Formula & Space group & Case & Theory & Remark & Result \\
\hline
gas-phase DEA channel HSCH$_2$CH$_2$SH + e⁻ → CH$_2$CH$_2$SH + SH⁻ & - & parent molecule: 1,2-ethanedithiol & PBE0-D3(BJ)//ωB97X-D3(BJ) & not checked against measurements & thermochemical threshold energy at 0 K 0.87 eV \\
gas-phase ion-pair formation e⁻ + Mo(NtBu)2(NMe2)2 → Mo(NtBu)2(NMe2)⁺ + NMe2⁻ + e⁻ & - & - & r2SCAN-D4//ωB97X-D3(BJ) & not checked against measurements & thermochemical threshold energy at 0 K 8.88 eV \\
splitting of a free SnH$_2$Br$_2$ molecule into neutral SnH$_2$Br and Br fragments & - & - & PBE0-D3(BJ)//ωB97X-D3(BJ) & not checked against measurements & bond dissociation energy at 0 K 3.30 eV \\
encounter complex of Zn(C$_2$H$_5$)$_2$ and CH$_3$CH(CH$_3$)OH in the gas-phase protolysis yielding Zn(CH$_3$CH(CH$_3$)O)(C$_2$H$_5$) and C$_2$H$_6$ & - & multiplicity: singlet & ωB97M-V//ωB97X-D3(BJ) & not checked against measurements & enthalpy at 298 K relative to the separated reactants -32.8 kJ/mol \\
dissociation of adsorbed CH$_4$ into adsorbed CH$_3$ and H on Si/Ti-terminated C54 TiSi$_2$(131) (a < b < c setting) & - & - & optB88-vdW//rev-vdW-DF2 & the same calculation in rev-vdW-DF2 missed its lab check & activation barrier from the adsorbed reactant 0.98 eV; energy of the transition state relative to the gas-phase reactant 0.52 eV \\
the aqueous reaction H2O2 + S(GeH3)(GeH2OH) → H2O + S(GeH3)(OGeH2OH) & - & undissociated molecules at 1 mol/L in pure water, no explicit solvent & DLPNO-CCSD(T)/CBS//B3LYP-D4 plus ωB97M-V/SMD solvation & checked against only a few measurements & Gibbs energy of reaction at 25 °C -179.4 kJ/mol \\
amorphous InGaZnO4 of low density (5.53 g/cm³) & - & Zn atom (neighbours O at 1.90, 1.98 and 2.05 Å; H at 1.63 Å; nearest metal In at 3.26 Å; 1.63 Å from the defect) at an O vacancy holding two H (charge 0; as two H on metals; the missing O was bonded to 1 In, 1 Ga and 1 Zn; nearest metals Zn at 2.6 Å, In at 2.6 Å, Ga at 2.7 Å, Zn at 2.9 Å and Zn at 3.2 Å) & r2SCAN & such values missed their lab check; a learned potential made the glass & quadrupole coupling C_Q of ⁶⁷Zn -14.9 MHz; field-gradient asymmetry η 0.86 \\
quartz (silicon(IV) oxide) & P3$_2$21, no. 154 & N incorporated on the O sublattice & HSE06 & not checked against measurements & highest stable charge 1 e; lowest stable charge -1 e \\
GeCl + H⁺ + 2e⁻ channel in the electron ionization of gas-phase GeHCl & - & - & PBE0-D3(BJ)//ωB97X-D3(BJ) & not checked against measurements & thermochemical threshold energy at 0 K 16.31 eV \\
anatase TiO2 with 2 In for Ti and 1 Mo for Ti in 8 formula units & - & lowest arrangement found, stress-free, space group P1 & r2SCAN+rVV10 & not checked against measurements & largest displacement of O from its ideal site 0.70 Å \\
dissociative ionization of gaseous BiI by electron impact to form Bi⁺ + I + 2 e⁻ & - & - & ωB97M-V//ωB97X-D3(BJ) & not checked against measurements; an atom's spin-orbit lowering may be too small & thermochemical threshold energy at 0 K 9.28 eV \\
isolated system of one neutral sulfur atom and one neutral titanium atom & - & pair energy minus the sum of the isolated-atom energies, lowest state found & scalar-relativistic MP2 & not checked against measurements & interaction energy (0.15 Å apart) 12026.0 eV; interaction energy (0.2 Å apart) 6897.9 eV; interaction energy (0.25 Å apart) 4416.0 eV; interaction energy (0.3 Å apart) 2967.8 eV; interaction energy (0.35 Å apart) 2022.4 eV; interaction energy (0.4 Å apart) 1425.4 eV \\
diamond cubic elemental silicon & - & interstitial B, most stable configuration on the diffusion path & PBEsol & a rival form or path lies close; the same calculation in r2SCAN missed its lab check & lowest principal value of the elastic dipole (positive if it expands the crystal) (charge +1, Fermi level at the valence band top) -4.4 eV; middle principal value of the elastic dipole (positive if it expands the crystal) (charge +1, Fermi level at the valence band top) -1.7 eV; highest principal value of the elastic dipole (positive if it expands the crystal) (charge +1, Fermi level at the valence band top) -1.7 eV \\
amorphous InZnO_x (In/Zn = 1/1) & - & O atom (bonded to 2 In and 2 Zn at 1.95 to 2.23 Å), defect-free, melt-quenched sample 1 & r2SCAN & such values missed their lab check; a learned potential made the glass & quadrupole coupling C_Q of ¹⁷O -1.97 MHz; field-gradient asymmetry η 0.86 \\
the gas-phase dissociative ionization e⁻ + BaCl → Ba + Cl⁺ + 2 e⁻ & - & - & B2GP-PLYP-D3(BJ)//ωB97X-D3(BJ) & not checked against measurements & thermochemical threshold energy at 0 K 17.56 eV \\
the gas-phase reaction SiH3(dmae) → SiH3 + dmae & - & dmae: 2-dimethylaminoethoxo & a collision-limit estimate on ωB97M(2)//PBE0-D3(BJ) & not checked against measurements & log10 of an upper bound on the high-pressure rate constant in s⁻¹ (200 °C) -31.9; log10 of an upper bound on the high-pressure rate constant in s⁻¹ (300 °C) -22.9; log10 of an upper bound on the high-pressure rate constant in s⁻¹ (400 °C) -16.6 \\
the gas-phase dissociation CF3CHFCHF2⁺ → CHF2CFCF3 + H⁺ & - & parent molecule: 1,1,1,2,3,3-hexafluoropropane & ωB97M-V//ωB97X-D3(BJ) & not checked against measurements & dissociation energy at 0 K 6.00 eV \\
orthorhombic Sr$_2$Pd$_3$P$_3$ & Immm, no. 71 & structure optimized with r2SCAN, axes chosen so that c > b > a & HSE06 + Boltzmann transport with a constant relaxation time & the same calculation in r2SCAN missed its lab check on Hall coefficients for a constant mean free path; a component's sign depends on the scattering that is assumed; so anisotropic that a polycrystal's value can lie far from the mean & ordinary weak-field Hall coefficient at 295 K (negative if electron-like) (field along a) -5.49 ×10⁻¹⁰ m³/C; ordinary weak-field Hall coefficient at 295 K (negative if electron-like) (field along b) 5.58 ×10⁻¹⁰ m³/C; ordinary weak-field Hall coefficient at 295 K (negative if electron-like) (field along c) 0.709 ×10⁻¹⁰ m³/C; ordinary weak-field Hall coefficient at 295 K (negative if electron-like) (averaged over directions) 0.269 ×10⁻¹⁰ m³/C \\
gas-phase reaction SiH3(iBu) → SiH3 + iBu & - & - & CCSD(T)//PBE0-D3(BJ) & - & bond dissociation enthalpy at 298 K 353.4 kJ/mol \\
one sodium atom on free-standing monolayer 1H-WS$_2$ with oxygen in place of one sulfur of the upper face & - & - & r2SCAN+rVV10 & this method missed its lab check & binding energy (at its deepest site, against the free atom, positive if bound) 1.42 eV; energy relative to the free atom (at the transition state for passing through) 7.01 eV; energy relative to bulk Na (at its deepest site) -0.29 eV; energy relative to bulk Na (at the transition state for passing through) 8.14 eV; energy relative to an adatom on the pristine sheet (at its deepest site) -0.38 eV; energy relative to an adatom on the pristine sheet (at the transition state for passing through) 8.05 eV \\
bare TiN(100) slab & - & reaction [C4H7O]* + Mo(cht)(CO)3 → [C4H7O]Mo(cht)(CO)2* + CO (Mo(cht)(CO)3 = tricarbonyl(cycloheptatriene)molybdenum) at a full inhibitor layer of butanal (bound by butanal → C4H7O* + ½ H2; 5.6 per nm²), A = 1.78 nm², P = 10 Pa & transition-state theory on r2SCAN+rVV10 & not checked against measurements; a spectator ligand has slipped on or left its metal; its electronic state is in doubt; with estimated vibrations & log10 of the net rate per site in s⁻¹, ignoring competing reactions (150 °C) -31.7; log10 of the net rate per site in s⁻¹, ignoring competing reactions (250 °C) -26.2; log10 of the net rate per site in s⁻¹, ignoring competing reactions (350 °C) -22.5 \\
AlN (wurtzite), Mg content 8.33% and Ti content 8.33% of cation sites & - & (0001) growth plane, -2% biaxial strain, disorder represented by a single quasi-random Al$_{40}$Mg$_4$Ti$_4$N$_{48}$ supercell & r2SCAN+rVV10 & - & mean Bader charge of Al 2.50 e; mean Bader charge of Mg 1.69 e; mean Bader charge of Ti 2.04 e; mean Bader charge of N -2.39 e \\
a-Al$_2$O$_3$ with a surface OH coverage of 7.2 per nm² & - & reaction O-H* + benzaldehyde → O-(benzaldehyde·H)*, A = 1.11 nm², P = 10 Pa & transition-state theory on HSE06-D3(BJ)//r2SCAN+rVV10 & r2SCAN+rVV10 missed its lab check on sticking probabilities; a higher saddle may lie on the way; no saddle was found; one patch of a glass that a learned potential made; other bonds change too; the path is probably at a poor site; the slab has a lower form & log10 of the forward rate per site in s⁻¹, ignoring the reverse reaction (250 °C) 4.3 \\
reaction of adsorbed Pt(CH$_3$) with adsorbed H to give adsorbed Pt and adsorbed CH$_4$ on the (111) surface of platinum & - & - & r2SCAN+rVV10//rev-vdW-DF2 & this method puts whole depositions too far uphill & reaction energy (each species adsorbed separately) 0.49 eV \\